r²SCAN gives interstitial Nb diffusion in Ni₂Si [Pnma] (axes b < a < c) a Bader charge on Nb at the saddle point of 1.03 e, a transition-state niobium magnetic moment of 0 μB, a transition-state relaxation volume of 30.0 Å3, a shortest Nb–Ni separation in the transition-state geometry of 2.31 Å and a shortest Nb–Si separation in the transition-state geometry of 2.41 Å.
r²SCAN predicts that Nb migration by the interstitial mechanism in WN [Pm-3m] has a net atomic charge of Nb from Bader analysis, lowest-energy state of 1.76 e, a magnetic moment of Nb in the lowest-energy state of 0 μB, a ΔV_rel (ground state) of 8.8 Å3 and a minimum Nb-N distance in the ground state of 2.16 Å.
r²SCAN gives vacancy-assisted Nb migration in TaSi₂ [P6₂22] (on Ta's site, paired with a vacancy of Ta) a Bader charge on Nb at the saddle point of 0.88 e, a transition-state niobium magnetic moment of 0 μB, a transition-state relaxation volume of 4.6 Å3, a shortest Nb–Si separation in the transition-state geometry of 2.59 Å and a shortest Nb–Ta separation in the transition-state geometry of 3.19 Å.
r²SCAN predicts that a Nb_{Zr}-Y_{Zr} pair in monoclinic ZrO₂ [P2₁/c] (charge 0, atom: Nb with 7 O at 1.89 to 2.27 Å, part of the defect) has a ground-state Bader charge of Nb of 2.81 e.
r²SCAN predicts that Nb migration by the vacancy mechanism in TaB2 [P6/mmm] (on Ta's site, paired with a vacancy of Ta) has a net atomic charge of Nb from Bader analysis, lowest-energy state of 1.39 e, a magnetic moment of Nb in the lowest-energy state of 0 μB, a ΔV_rel (ground state) of -4.0 Å3, a minimum Nb-B distance in the ground state of 2.44 Å and a minimum Nb-Ta distance in the ground state of 3.09 Å.